Calculated properties

According to DFT (r2SCAN), monoclinic Np₂Mo₃Si₄ (#14) has a D_calc of 9.49 g/cm3, a decomposition energy ΔEd (compound minus competing phases) of -66 meV atom⁻¹, an E_coh of 5.48 eV/atom and an electronic DOS g(EF) of 0.55 per eV per atom.